DFT results

Crystal  Symmetry  System  Theory  Remark  Computed band gap [eV]  observed
TaMo3  Immm  -  r2SCAN+SOC  -  0.0  -
ordered Mg0.25Cd0.75S0.25Se0.75  Cm  (010) facet, t_film = 10.6 Å  HSE  -  2.6  -
InGa3P3Sb  Cm  -  vdW-DF2  -  0.0  -
rhombohedral indium oxide  -  (11-20) facet, t_film = 5.5 Å  HISS  -  3.0  bulk In2O3 (corundum (α), R-3c): optical gap 3.7 eV
ordered Ga0.8Al0.2P0.8Sb0.2  Cm  -  ωB97X  -  5.0  -
ordered CsRbTe0.5S0.5Se2  Cm  -  PBE0  -  2.5  -
BaGa3Al  I4mm  (100) facet, t_film = 13.6 Å  r²SCAN  -  0.0  -
MnNi2Zn  Fm-3m  (110) facet, t_film = 6.0 Å  GGA-PBEsol  -  0.0  -
TiNb3C2P2  P3m1  (11-20) facet, t_film = 8.1 Å  HSE  -  0.0  -
Li3TaNb2Co3Al3  Cc  -  HSE  doubtful: the cell isn't fully relaxed  0.5  -
CsMnBiCl6  P312  (11-20) surface, 13.7 Å film  HSE  -  4.2  -
CsTaP2O8  C2/m  -  HSE  -  5.0  -